| Crystal | Space group | Case | Functional | Remark | Result |
|---|---|---|---|---|---|
| MgCo | Fd-3m | - | DFT (LDA) | - | density of states within about 0.4 eV of the Fermi energy 1.106 states/eV per atom; spin polarization near EF -37.44 %; maximum site-projected spin moment 1.335 μ_B |
| (110)-oriented fluorite-type samarium dihydride surface | - | 9.6 Å thick layer | DFT (PBEsol) | - | electron work function 2.2 eV |
| ordered MoS1.25Se0.5Te0.25 | - | chlorine at the selenium position (Cl_Se) (site 2 of 2) in a sheet, substitution level 1/8 | DFT (PBEsol) | doubtful | electron affinity χ 3.8 eV |
| SSeTeZn3 | Imm2 | - | DFT (r2SCAN) | - | V/N 23 Å^3/atom |
| Cd4Hg3Te7 | C2 | zinc at the cadmium position (Zn_Cd) (site 3 of 4), substitution level 1/8 | SevenNet-0 (machine-learned potential) | - | ΔE_sub 0.0 eV |
| CoFeMn2 | I-4m2 | - | DFT (r2SCAN) | doubtful | density of states within about 0.4 eV of the Fermi energy 0.647 states/eV per atom; spin polarization near EF -21.43 %; maximum site-projected spin moment 3.002 μ_B |
| MnRh2In | Fm-3m | - | PBEsol+DMFT | not the ground state | maximum long-time d-shell magnetic moment in the paramagnetic phase 4.025 μ_B; maximum instantaneous local moment of a d shell 4.123 μ_B |
| (11-20)-oriented ordered Cd0.5Hg0.5S surface | P3m1 | 4.1 Å thick layer | HSE12s | - | electron affinity χ 3.7 eV |
| ordered Ta0.5Nb0.5W0.5Mo0.5 | Cmm2 | neutral antisite niobium on the molybdenum sublattice (Nb_Mo), simulation box of 36 atoms | DFT (r2SCAN) | doubtful | density of states within about 0.4 eV of the Fermi energy 0.711 states/eV per atom |
| Nb2P4Si4TaW | I4mm | - | PET-MAD-S 1.6 (machine-learned potential) | - | V/N 15 Å^3/atom |
| Ti2W7 | P-3m1 | vanadium at the tungsten position (next to 4 Ti and 10 W), substitution level 1/28 | DFT (LDA) | doubtful: it includes the strain energy of another functional's geometry | ΔE_sub 0.3 eV |
| C3N5Ta3W5 | Pm | neutral carbon vacancy defect (Vac_C) (next to 3 Ta and 2 W), simulation box of 32 atoms | DFT (PBEsol) | - | density of states within about 0.4 eV of the Fermi energy 0.426 states/eV per atom |